{"compound": "Ca5NbN4F2", "space_group": "Amm2", "system": "Sb substituting for Nb, 1 in 4", "method": "PET-OMat-S (machine-learned potential)", "substitution energy E_sub [eV]": 3.7}
{"compound": "PtPdTe4", "space_group": "C2/m, #12", "method": "MACE-MPA-0 (machine-learned potential)", "remark": "without LO-TO splitting", "highest optical phonon frequency at Γ [cm⁻¹]": 160}
{"compound": "MnPd6Ni", "space_group": "P4/mmm, #123", "system": "Cu_Ni center, 1 in 4", "method": "BLYP", "density of states within about 0.4 eV of the Fermi energy [states/eV per atom]": 1.191, "spin polarization around the Fermi energy [%]": -20.54, "largest atomic spin magnetic moment [μB]": 4.033}
{"compound": "ScTe", "space_group": "P4/nmm, #129", "system": "Te_Sc[0] center, 32-atom cell", "method": "GGA-PBEsol", "density of states within about 0.4 eV of the Fermi energy [states/eV per atom]": 0.636}
{"compound": "Hf6In2N (10-10) surface", "space_group": "P-3m1, #164", "system": "10.8 Å film", "method": "PET-OMat-S (machine-learned potential)", "E_surf [J/m2]": 1.3}
{"compound": "YRh4Si2", "space_group": "P4_2/mnm, #136", "system": "In_Si center, 1 in 8", "method": "HISS", "density of states within about 0.4 eV of the Fermi energy [states/eV per atom]": 0.407}
{"compound": "MgZn7S5Te3", "space_group": "Cm, #8", "system": "Hg_Zn center (site 4 of 7), 1 in 14", "method": "r²SCAN", "unit cell dimension a [Å]": 27.34, "lattice constant b [Å]": 4.060, "c [Å]": 7.017, "avg. dopant–NN distance (4 neighbors) [Å]": 2.630, "per-atom volume change ΔV/V0 [%]": 1.660}
{"compound": "Ba2Sr6Au (1 1 1) surface", "space_group": "Fm-3m, #225", "system": "21.1 Å film", "method": "PET-OMat-S (machine-learned potential)", "E_surf [J/m2]": 0.2}